Computed values

Within RPBE//rev-vdW-DF2, CHC adsorbed on the Rh(111) surface precovered with 6.0 × 10^14 O atoms/cm² (slab area 1.01 × 10⁻¹⁴ cm² per cell) (remark: the same calculation in rev-vdW-DF2 missed its lab check on clean surfaces) is found to have a formation energy (against CH4(g) and H2(g)) of 4.11 eV and a change in adsorption energy from the clean surface (positive if weaker) of 0.90 eV. Within r²SCAN+rVV10//rev-vdW-DF2, CCHCH(O)CCC/Ru(101̄1) (remark: the same calculation in rev-vdW-DF2 missed its lab check) is found to have a formation energy (against CH4(g), H2O(g) and H2(g)) of 7.25 eV. interstitial Cl in amorphous InGaZnO4 of low density (4.75 g/cm³) (at a site where it rests at charge -1 as a chloride ion, with Cl bonded to Zn at 2.36 Å, Zn at 2.37 Å, Fermi level at the conduction band minimum, against ½Cl2) was studied in r2SCAN meta-GGA (remark: a learned potential made the glass; not checked against measurements; one site in one model), where its formation energy (charge -1) equals -1.54 eV. atomic Co adsorbed on Co/Si-terminated CoSi(100) precovered with 6.8 SiCl per nm² (1.17 nm² cell) was studied in rev-vdW-DF2 (remark: this method missed its lab check on clean surfaces; the layer has a lower arrangement that the search missed), where its formation energy (against Co(s)) equals -0.51 eV and its change in adsorption energy from the clean surface (positive if weaker) equals -1.63 eV. Within r²SCAN+rVV10//rev-vdW-DF2, Mo(CO)3 adsorbed on Mo(111) (remark: the same calculation in rev-vdW-DF2 missed its lab check) is found to have a formation energy (against Mo(s), CH4(g), H2O(g) and H2(g)) of 3.15 eV. Within RPBE//rev-vdW-DF2, atomic Ni adsorbed on Ni/Si-terminated NiSi(111) precovered with 13.0 Si per nm² (slab area 1.16 × 10⁻¹⁴ cm² per cell) (remark: the same calculation in rev-vdW-DF2 missed its lab check on clean surfaces) is found to have a formation energy (against Ni(s)) of -0.45 eV and a change in adsorption energy from the clean surface (positive if weaker) of 0.14 eV. Al(C2H5)(hfac) adsorbed on Al-terminated θ-CuAl2(001) (hfac: hexafluoroacetylacetonate) was studied in r²SCAN+rVV10//rev-vdW-DF2 (remark: the same calculation in rev-vdW-DF2 missed its lab check), where its formation energy (against Al(s), CH4(g), H2O(g), HF(g) and H2(g)) equals 7.69 eV. AlH₃F/Ir(111) was studied in rev-vdW-DF2 (remark: this method missed its lab check; a bond is so stretched that an adsorbate may be little more than its pieces), where its formation energy (against Al(s), HF(g) and H2(g)) equals -5.02 eV. Within RPBE//rev-vdW-DF2, SiCl2CH3 adsorbed on Si-terminated C54-TiSi2(111) (remark: the same calculation in rev-vdW-DF2 missed its lab check) is found to have a formation energy (against CH4(g), SiH4(g), HCl(g) and H2(g)) of -1.01 eV. F interstitial in 4:1:1 (In:Ga:Zn) amorphous In-Ga-Zn oxide (fluoride site in the -1 state, F bound to 2 In (2.13, 2.17 Å), EF at the CB edge, ref. ½F₂) was studied in r2SCAN meta-GGA (remark: a learned potential made the glass; not checked against measurements; one site in one model; includes a lasting rearrangement of the glass), where its formation energy (charge -1) equals -3.07 eV. Within DD-PBE0, fluorine interstitial (F_i) in amorphous In-Zn oxide with In:Zn = 1:5 (site occupied as fluoride at defect charge -1, Zn cations 2.07, 2.10 and 2.31 Å from F, electron chemical potential at the CBM, ½F₂ reference state) (remark: a learned potential made the glass; not checked against measurements; one site in one model) is found to have a formation energy (charge -1) of -2.83 eV. Within r2SCAN meta-GGA, the self-adatom on the (111) surface of face-centered cubic copper (bulk-truncated surface) (remark: not checked against measurements) is found to have a formation energy (against the bulk) of 0.89 eV. Within HISS, interstitial H near the interface of Al2O3 on As-terminated In0.5Ga0.5As(001) (5.0 Å into the amorphous Al2O3 from interface 1, the upper As-terminated (001) face of In0.5Ga0.5As against Al2O3, bonded to 1 O at charge +1, bonded to 2 Al at charge -1, Fermi level at the VBM of In0.5Ga0.5As, against H2 molecules) (remark: one site in one model; its depth differs with its charge; not checked against measurements) is found to have a formation energy (charge -1) of 0.67 eV. Within r²SCAN+rVV10//rev-vdW-DF2, SiHBr₂ adsorbed on the Si-terminated (101̄1) surface of hexagonal MoSi₂ (remark: the same calculation in rev-vdW-DF2 missed its lab check; the surface itself rearranges; some starts fell apart, so it may be short-lived) is found to have a formation energy (against HBr(g), SiH4(g) and H2(g)) of -2.59 eV. Ti(CH3NCH2) adsorbed on Si-terminated TiSi(210) (axes b < c < a) was studied in optB88-vdW//rev-vdW-DF2 (remark: the same calculation in rev-vdW-DF2 missed its lab check), where its formation energy (against Ti(s), CH4(g), NH3(g) and H2(g)) equals 1.69 eV. Within RPBE//rev-vdW-DF2, P2 adsorbed on the Al/Rh termination of RhAl(110) (remark: the same calculation in rev-vdW-DF2 missed its lab check; an adsorbate's atoms are at most weakly bonded to each other) is found to have a formation energy (against PH3(g) and H2(g)) of -1.34 eV.